Simulation summary

hydrogen interstitial impurity at the Σ75 asymmetric boundary in bcc molybdenum ((3 -4 0)/(2 -11 10), 52.2° misorientation), site at rank 107 of 210 in descending stability according to a machine-learned interatomic potential, solute atoms per area 0.67 nm⁻² by r²SCAN -> min. H-Mo interatomic distance, d_min 1.83 Å, Q_Bader of solute H -0.55 e, Voronoi cell volume of the H solute 9.2 Å³